the reaction CHCCH* → CHC* + CH* on Mo(110) by harmonic transition-state theory on optB88-vdW//rev-vdW-DF2 (remark: the same calculation in rev-vdW-DF2 missed its lab check on barriers) -> log₁₀ of the forward rate constant kf (s⁻¹) at 200 °C 8.0, log₁₀ of the forward rate constant kf (s⁻¹) at 300 °C 8.9, log₁₀ of the forward rate constant kf (s⁻¹) at 400 °C 9.6, lg(k_rev/s⁻¹) at 300 °C, site-normalised, unit coverages 1.2
reaction RuO(dmpd)* → RuO* + dmpd* on Ru(10-11), dmpd: 2,4-dimethylpentadienyl by harmonic transition-state theory on r2SCAN+rVV10//rev-vdW-DF2 (remark: the same calculation in rev-vdW-DF2 missed its lab check on barriers) -> log₁₀ of the forward rate constant kf (s⁻¹) at 200 °C 8.4, log₁₀ of the forward rate constant kf (s⁻¹) at 300 °C 9.2, log₁₀ of the forward rate constant kf (s⁻¹) at 400 °C 9.8, lg(k_rev/s⁻¹) at 300 °C, site-normalised, unit coverages 5.5
reaction of adsorbed hfac with adsorbed H2O to give adsorbed Hhfac and adsorbed OH on Rh(111), Hhfac: hexafluoroacetylacetone (enol), hfac: hexafluoroacetylacetonate by harmonic transition-state theory on r2SCAN+rVV10//rev-vdW-DF2 (remark: the same calculation in rev-vdW-DF2 missed its lab check on barriers; the saddle is mainly another motion than the bond's breaking; the slab's lower magnetic state isn't used) -> base-10 logarithm of the per-site forward rate constant in s⁻¹ at 200 °C and unit coverages 9.7, base-10 logarithm of the per-site forward rate constant in s⁻¹ at 300 °C and unit coverages 9.9, base-10 logarithm of the per-site forward rate constant in s⁻¹ at 400 °C and unit coverages 10.0, lg(k_rev/s⁻¹) at 300 °C, site-normalised, unit coverages 11.2
SiF(a) + H(a) → HF(a) + Si(a) on Ir(111) by harmonic transition-state theory on rev-vdW-DF2 (remark: this method missed its lab check on barriers) -> base-10 logarithm of the per-site forward rate constant in s⁻¹ at 200 °C and unit coverages -10.7, base-10 logarithm of the per-site forward rate constant in s⁻¹ at 300 °C and unit coverages -6.5, base-10 logarithm of the per-site forward rate constant in s⁻¹ at 400 °C and unit coverages -3.6, lg(k_rev/s⁻¹) at 300 °C, site-normalised, unit coverages 9.8
Cl atom transfer from adsorbed SiCl2CH3 to the Si-terminated C54-TiSi2(111) surface, leaving SiClCH3* by harmonic transition-state theory on optB88-vdW//rev-vdW-DF2 (remark: the same calculation in rev-vdW-DF2 missed its lab check on barriers) -> log₁₀ of the forward rate constant kf (s⁻¹) at 200 °C 11.0, log₁₀ of the forward rate constant kf (s⁻¹) at 300 °C 11.3, log₁₀ of the forward rate constant kf (s⁻¹) at 400 °C 11.5, lg(k_rev/s⁻¹) at 300 °C, site-normalised, unit coverages 12.1
reaction chain-C6* → CCCCC* + C* on Ru/Si-terminated CsCl-type RuSi(110), chain-C6: a chain of bare carbon atoms by harmonic transition-state theory on rev-vdW-DF2 (remark: this method missed its lab check on barriers; the surface itself rearranges; a much lower path may exist) -> log₁₀ of the forward rate constant kf (s⁻¹) at 200 °C -8.3, log₁₀ of the forward rate constant kf (s⁻¹) at 300 °C -4.6, log₁₀ of the forward rate constant kf (s⁻¹) at 400 °C -2.0, lg(k_rev/s⁻¹) at 300 °C, site-normalised, unit coverages 0.8
SiCl2F2(ads) → SiClF2(ads) + Cl(ads) on Si-terminated PtSi(011) (axes b < a < c) by harmonic transition-state theory on r2SCAN+rVV10//rev-vdW-DF2 (remark: the same calculation in rev-vdW-DF2 missed its lab check on barriers) -> log₁₀ of the forward rate constant kf (s⁻¹) at 200 °C 7.1, log₁₀ of the forward rate constant kf (s⁻¹) at 300 °C 8.0, log₁₀ of the forward rate constant kf (s⁻¹) at 400 °C 8.6, lg(k_rev/s⁻¹) at 300 °C, site-normalised, unit coverages -5.4, reactive sticking coefficient at 300 °C (log10) -5.1